[RPBE harmonic vibrations] Pt/Re/Ru(0001) at −1% strain, 170 °C: metal–adsorbate stretching frequency of CO adsorbed atop = 451 cm-1, C–O stretching mode of atop-bound CO = 2067 cm-1